Simulation summary

| Crystal | Space group | Functional | Magnetisation [T] |
|---|---|---|---|
| rhombohedral Cs<sub>3</sub>Ac<sub>3</sub>PaS<sub>8</sub> | R-3m, #166 | r2SCAN+rVV10 | 0.022 |